Calculated properties

Formula	Space group	Functional	Volume [Å³/atom]
ordered Nb2MoSi1.5Ge0.5	#38	r²SCAN+D3(BJ)	15